Computed values

Calculations on CH2NH* ⟶ CH2N* + H* at the Si-terminated (011) facet of PtSi (lattice constants b < a < c) with RPBE//rev-vdW-DF2 (remark: not checked against measurements) yield a ΔE_rxn (species adsorbed separately) of 0.15 eV. With optB88-vdW//rev-vdW-DF2, we obtain for the bond-breaking step that turns adsorbed CH3 into adsorbed CH2 plus hydrogen adatom on Co/Si-terminated CoSi(100) (remark: not checked against measurements) a ΔE_rxn (species adsorbed separately) of 0.46 eV. With RPBE//rev-vdW-DF2, we obtain for the C–H activation step 1,3-CHD(ad) → c-CH2CHCHCHCHCH(ad) + H(ad) on molybdenum (110) (chd: 1,3-cyclohexadiene) (remark: not checked against measurements) a ΔE_rxn (species adsorbed separately) of -0.53 eV. With rev-vdW-DF2, we obtain for the reaction Ti(N(CH3)2)2(C2H4)Cl* → Ti(N(CH3)2)2Cl* + C2H4* on Al-terminated γ-TiAl(110) (remark: this method puts whole depositions too far uphill) a ΔE_rxn (species adsorbed separately) of 0.03 eV. With rev-vdW-DF2, we obtain for the reaction Ti(NH2)CpCl* → Ti(NH2)(Cp)* + Cl* on N/Ti-terminated TiN(100) (remark: this method puts whole depositions too far uphill) a ΔE_rxn (species adsorbed separately) of 0.75 eV. With rev-vdW-DF2//r²SCAN+rVV10, we obtain for the etch step Cl2(g) → 2 Cl (each on 1 Ti) (Cl2 breaking its Cl-Cl bond) on bare TiC(100) (1.21 nm² cell) (remark: not checked against measurements) an energy of reaction, separated reactants to product of -2.40 eV. Calculations on the reaction Ni(iPr-dad)2* → Ni(iPr-dad)* + iPr-dad* on Ni/Si-terminated NiSi(111) (iPr-dad: 1,4-diisopropyl-1,4-diazabutadiene) with r²SCAN+rVV10//rev-vdW-DF2 (remark: this method puts whole depositions too far uphill; the surface itself rearranges) yield a ΔE_rxn (species adsorbed separately) of -4.84 eV. With optB88-vdW//rev-vdW-DF2, we obtain for SiH2N(C(CH3)(NCH3))(CH3)* → Me-amd* + SiH2* on the Ru(10-11) surface (Me-amd: N,N'-dimethylacetamidinate) (remark: not checked against measurements) a ΔE_rxn (species adsorbed separately) of -0.51 eV. With RPBE//r²SCAN+rVV10, we obtain for the reaction O-H* + (O)2Al(OiPr)* → (O)3Al* + iPrOH (later ligand exchange; following O-H* + AlMe2(OiPr) → O-AlMe(OiPr)* + CH4 and then O-H* + O-AlMe(OiPr)* → (O)2Al(OiPr)* + CH4; the grafted Al is bonded to two O, one OH and one Si of the surface) on amorphous SiO2 with 4.1 OH/nm² (1.45 nm² cell) (remark: not checked against measurements; one patch of a glass that a learned potential made) a ΔE to the non-interacting products (reaction energy) of 1.67 eV, a reaction energy to infinitely separated products (best site among those sampled) of 1.75 eV, a reaction energy to the adsorbed products, before desorption of 0.17 eV and a ΔE_des of the gaseous product of 1.50 eV. With rev-vdW-DF2, we obtain for the step CuCl* + Si* ⟶ SiCl* + Cu* on the Cu(111) slab (remark: this method puts whole depositions too far uphill) a ΔE_rxn (species adsorbed separately) of -0.20 eV. With rev-vdW-DF2//r²SCAN+rVV10, we obtain for the reaction O-[C3H9Si]* + MoCl5 → O-MoCl4* + [C3H9Si]Cl at a full inhibitor layer of (dimethylamino)trimethylsilane (bound by SiMe3(NMe2) + H* → SiC3H9* + C2H7N; 2.0 per nm²) on β-Si3N4(0001) with surface group densities of 6.0 nm⁻² (OH) and 6.0 nm⁻² (NH) (1.50 nm² cell) (remark: not checked against measurements; the slab has a lower form) a final-state energy with products adsorbed, relative to reactants at infinite separation of 0.02 eV. With r²SCAN+rVV10//rev-vdW-DF2, we obtain for the transfer of the cyclopentadienyl ring from adsorbed CpAl(CH3CH(CH2)CH3)2 to the Al/Rh-terminated RhAl(110) surface to leave adsorbed Al(CH3CH(CH2)CH3)2 (remark: this method puts whole depositions too far uphill) a ΔE_rxn (species adsorbed separately) of -0.27 eV. With RPBE//r²SCAN+rVV10, we obtain for the reaction Cl* + H* → HCl(g) (recombinative desorption) with one atom from each of two neighbouring top atoms that aren't dimerised (SiH-Cl and SiH-H) on Ge(001)-(2×1) with its surface layer replaced by Si, otherwise H-covered (2.56 nm² cell) (remark: not checked against measurements) a ΔE to the non-interacting products (reaction energy) of 0.53 eV, a reaction energy to the adsorbed products, before desorption of 0.62 eV and a ΔE_des of the gaseous product of -0.09 eV. With rev-vdW-DF2, we obtain for the surface reaction SiI4(ad) → SiI3(ad) + I(ad) on the Si termination of tetragonal MoSi2(112) in the presence of preadsorbed Si (7.3 atoms per nm²) (1.24 nm² cell) (remark: not checked against measurements; the surface itself rearranges; the layer rearranges into a lower form than its reference; the search may have missed a lower arrangement of the layer) a ΔE_rxn (species adsorbed separately) of -1.29 eV. With HSE06-D3(BJ)//r²SCAN+rVV10, we obtain for the reaction SiH2Cl* → SiH2* + Cl* (decomposition of an adsorbed fragment; the group's Cl moves to a surface Ge atom that is bonded to its site, and its Si atom bonds to a surface Ge atom that is bonded to its site) at neighbouring atoms of two dimers in one row (Ge-SiH2Cl and Ge-Cl) on otherwise adsorbate-free Ge(001)-(2×1) (2.56 nm² cell) (remark: not checked against measurements) an energy change of the reaction of 0.23 eV and a reaction energy for forming the product at the most favourable site found of 0.09 eV. With rev-vdW-DF2//r²SCAN+rVV10, we obtain for the reaction O-H* + Ru(EtCp)2 → O-Ru(EtCp)* + EtCpH (Ru(EtCp)2 = bis(ethylcyclopentadienyl)ruthenium) at a full inhibitor layer of butanethiol (bound by BuSH + OH* → C4H9S* + H2O; 3.1 per nm²), less one molecule per cell, on amorphous Ta2O5 with 4.7 OH per nm² (1.27 nm² cell) (remark: not checked against measurements; one patch of a glass that a learned potential made; the slab has a lower form) a final-state energy with products adsorbed, relative to reactants at infinite separation of -0.05 eV and a reaction energy between isolated reactants and isolated products of 1.09 eV. Calculations on B–N bond cleavage in adsorbed BN, leaving B* and N*, on TaSi2(10-12) with Si termination with r²SCAN+rVV10//rev-vdW-DF2 (remark: not checked against measurements; the surface itself rearranges) yield a ΔE_rxn (species adsorbed separately) of -0.14 eV. With r²SCAN+rVV10//rev-vdW-DF2, we obtain for *CH2CHO + *O → *CH2CO + *OH on Ir(111) (remark: not checked against measurements) a ΔE_rxn (species adsorbed separately) of -0.16 eV. Calculations on the reaction cyclo[CH2CHCHCHCHCH]* → C6H6* + H* on Al-terminated Al3Ti(110) with optB88-vdW//rev-vdW-DF2 (remark: not checked against measurements) yield a ΔE_rxn (species adsorbed separately) of -0.38 eV. Calculations on the reaction HfCp2Cl2 → Hf(C5H5)2Cl* + Cl* (HfCp2Cl2 = dichlorobis(cyclopentadienyl)hafnium) on amorphous WO3 slab with a surface OH density of 4.1 per nm², modeling the native oxide on tungsten (1.46 nm² cell) with optB88-vdW//r²SCAN+rVV10 (remark: not checked against measurements; one patch of a glass that a learned potential made) yield a final-state energy with products adsorbed, relative to reactants at infinite separation of -1.12 eV. Calculations on the reaction NH3* → NH2* + H* on Si-terminated NiSi2(111) with optB88-vdW//rev-vdW-DF2 (remark: not checked against measurements) yield a ΔE_rxn (species adsorbed separately) of -0.37 eV. With r²SCAN+rVV10//rev-vdW-DF2, we obtain for the conversion of NH2* + O* to NH* + OH* on the Si termination of C49-TiSi2(021) (cell axes a < c < b) (remark: not checked against measurements) a ΔE_rxn (species adsorbed separately) of 0.50 eV. Calculations on the reaction Al(CH3CH(CH2)CH3)3Cl* + CoCl* → Al(CH3CH(CH2)CH3)2Cl* + Co(CH3CH(CH2)CH3)Cl* on Al/Co-terminated CoAl(110) with rev-vdW-DF2 (remark: this method puts whole depositions too far uphill; the program warned about an electronic state) yield a ΔE_rxn (species adsorbed separately) of -0.72 eV. With RPBE//r²SCAN+rVV10, we obtain for the etch step *TiF2 + *F → TiF3(g) (the Ti is an adatom, and takes F from the terrace) on F-covered Ti(0001) (0.8 F atoms per nm² on the terrace) (1.19 nm² cell) (remark: not checked against measurements; its electronic state is in doubt; r2SCAN+rVV10's magnetism here may be an artefact; the open-shell product is less sure) a ΔEr for forming the separated products of 2.92 eV and an energy change on desorption of the gaseous product of 2.39 eV.